DFT results

| formula | system | functional | remark | initial-state O 1s binding-energy shift (relative to its element's mean in the defect-free film) [eV] | initial-state O 1s binding-energy shift (relative to the same atom without the defect) [eV] |
|---|---|---|---|---|---|
| low-density a-InGaZnO4 model with ρ = 5.24 g·cm⁻³ | O atom (bonded to 1 In and 2 Zn; 3.02 Å from the defect) at an O vacancy holding two H (charge +2; as one H on metal and a hydroxyl; the missing O was bonded to 2 Ga and 1 Zn; nearest metals Ga at 1.8 Å, Zn at 2.0 Å, Ga at 2.7 Å, Zn at 3.1 Å and Zn at 3.6 Å) | r²SCAN | not checked against measurements; a learned potential made the glass; without the cell's charged background, about 0.2 eV higher per unit of positive charge; with the core hole its sign may differ | 0.16 | 0.19 |